Computed values

formula & symmetry & theory & remark & mixing energy relative to Ba$_{2}$CaMoO$_{6}$ and Sr$_{2}$CaMoO$_{6}$ in the Fm$\bar{3}$m structure [meV atom⁻¹] \\
\hline
Ba$_{3}$SrCa$_{2}$Mo$_{2}$O$_{12}$ & P$\bar{4}$m2 & PET-OMAD-S (machine-learned potential) & doubtful: the cell and its end members may not have kept one structure & 0.952 \\